DFT results

## Hg3ZnTe4 (space group Amm2), substitutional As impurity at the Te site (AsTe) (next to 3 Hg and 1 Zn), 25% As
HSE results
calculated electronic gap between occupied and empty levels: 0.000 eV

## Ga4P3As (space group R3m), substitutional Si impurity at the Ga site (SiGa) (site 6 of 8), 1 in 24
HSE results
calculated electronic gap between occupied and empty levels: 0.000 eV

## Ga2TaSbO8 (space group Cmmm), neutral Ga vacancy (VGa), 24-atom cell
GW (G₀W₀@r2SCAN) results
calculated electronic gap between occupied and empty levels: 1.396 eV

## γ-InSe (space group R3m)
rVV10 results
calculated electronic gap between occupied and empty levels: 0.036 eV